GGA-PBEsol run on Pb3SSeTe [No. 12], (100) facet, thickness t = 6.5 Å finished: surface energy = 0.53 J m⁻²
HSE run on PbSeO4 [P21/c], (001) surface, 3.5 Å film finished: surface energy = 0.21 J m⁻²
MACE-MPA-0 (machine-learned potential) run on Mo2N4NbTi [No. 187], (11-20) facet, thickness t = 7.1 Å finished: surface energy = 1.96 J m⁻²
r2SCAN+D3(BJ) run on BrCs5H4 [No. 12], (100) facet, thickness t = 13.2 Å finished: surface energy = 0.22 J m⁻²
LDA (VWN) run on MoRh3Zn2 [No. 123], (101) facet, thickness t = 10.9 Å (remark: doubtful: it includes the strain energy of another functional's geometry) finished: surface energy = 2.59 J m⁻²
DFT-LDA run on BeH2 [No. 122], (110) facet, thickness t = 13.9 Å (remark: doubtful: it includes the strain energy of another functional's geometry) finished: surface energy = 1.07 J m⁻²
GGA-PBEsol run on CMoN2Nb3 [No. 71], (100) facet, thickness t = 4.4 Å finished: surface energy = 1.77 J m⁻²
GGA-PBEsol run on ErPd2Si2 [No. 139], (100) facet, thickness t = 4.1 Å finished: surface energy = 1.54 J m⁻²
r²SCAN run on Fe8N [No. 139], (101) facet, thickness t = 12.4 Å finished: surface energy = 2.53 J m⁻²
mBEEF run on C3Mg2 [No. 12], (100) facet, thickness t = 14.0 Å finished: surface energy = 1.67 J m⁻²
GGA-PBEsol run on FePtTi2 [No. 123], (110) facet, thickness t = 10.1 Å finished: surface energy = 2.33 J m⁻²
GGA-PBEsol run on AlAs2Zr6 [No. 189], (10-10) facet, thickness t = 6.3 Å finished: surface energy = 1.84 J m⁻²
HSE run on Ba2SiO4 [P21/m], (010) surface, 11.4 Å film finished: surface energy = 0.55 J m⁻²
HSE run on LaRhSn2 [No. 63], (100) facet, thickness t = 6.8 Å (remark: doubtful: it includes the strain energy of another functional's geometry) finished: surface energy = 1.16 J m⁻²
PET-MAD-S 1.6 (machine-learned potential) run on MgZrRhIn [F-43m], (110) surface, 7.0 Å film finished: surface energy = 1.20 J m⁻²
HSE run on AgCs2F6Sc [No. 225], (110) facet, thickness t = 6.3 Å finished: surface energy = 0.28 J m⁻²
HISS run on Al2InN3 [No. 44], (010) facet, thickness t = 14.6 Å (remark: doubtful: it includes the strain energy of another functional's geometry) finished: surface energy = 2.39 J m⁻²
HSE run on CaGaInPd2 [No. 129], (100) facet, thickness t = 6.5 Å (remark: doubtful: it includes the strain energy of another functional's geometry) finished: surface energy = 0.90 J m⁻²
HSE run on MnSi2 [No. 139], (001) facet, thickness t = 14.6 Å (remark: doubtful: it includes the strain energy of another functional's geometry) finished: surface energy = 1.72 J m⁻²
MACE-MPA-0 (machine-learned potential) run on TaSnSe2 [P-6m2], (11-20) surface, 8.5 Å film finished: surface energy = 0.68 J m⁻²
r2SCAN+SOC run on ordered W0.625Mo0.375 [No. 155], (10-10) facet, thickness t = 4.1 Å (remark: doubtful: it includes the strain energy of another functional's geometry) finished: surface energy = 3.47 J m⁻²
optPBE-vdW run on Cu3NiPt2 [No. 141], (001) facet, thickness t = 16.5 Å (remark: doubtful: it includes the strain energy of another functional's geometry) finished: surface energy = 1.73 J m⁻²
GGA-PBEsol run on CuGa3Ir4 [No. 139], (100) facet, thickness t = 4.2 Å finished: surface energy = 2.07 J m⁻²
r²SCAN run on CuInLu [No. 189], (10-10) facet, thickness t = 18.9 Å finished: surface energy = 1.55 J m⁻²